Formula & System & Theory & Remark & Result \\
\hline
aqueous conversion of [MoO2(C3H3O4)(OH)(H2O)] (octahedral, singlet, ligand bound by 2 carboxyl O, protonated at carboxyl O) to [MoO2(C3H3O4)(OH)(H2O)2] (octahedral, singlet, ligand bound by 1 carboxyl O, protonated at carboxyl O) & balanced by liquid water; ligand, in any protonation state: malonate & ωB97M-V/SMD//B3LYP-D4 with 12 explicit outer waters and a learned potential's vibrations & not checked against measurements; unsure by about 10 kJ/mol & standard Gibbs energy change (ΔG°, 25 °C) 3.0 kJ/mol \\
gas-phase reaction InCl2(NEt2) → InCl2(NHEt) + C2H4 & - & transition-state theory on ωB97M(2)//PBE0-D3(BJ) & not checked against measurements; the program warned about an electronic state & log10 of the high-pressure-limit unimolecular rate constant k∞ in s⁻¹ at 200 °C -17.6; log10 of the high-pressure-limit unimolecular rate constant k∞ in s⁻¹ at 300 °C -12.1; log10 of the high-pressure-limit unimolecular rate constant k∞ in s⁻¹ at 400 °C -8.3 \\
bare Mo(110) surface & reaction Mo(PhEt)2 → C16H19Mo* + H* (by C-H scission; Mo(PhEt)2 = bis(ethylbenzene)molybdenum) at a full inhibitor layer of pyridine (bound by pyridine → C5H4N* + ½ H2; 4.6 per nm²), 1.54 nm² supercell & rev-vdW-DF2//r²SCAN+rVV10 & not checked against measurements; a structure isn't fully relaxed & transition-state energy relative to the separated reactants 1.34 eV; E_TS(inhibited) − E_TS(uninhibited), each at its best site 4.43 eV; reaction energy from the separated reactants to the adsorbed products 0.79 eV \\
O⁺ fragment ion production via e⁻ + IrO₂Cl₂ → IrOCl₂ + O⁺ + 2e⁻ in the gas phase & - & PBE0-D3(BJ)//ωB97X-D3(BJ) & not checked against measurements & thermochemical onset at 0 K 16.93 eV \\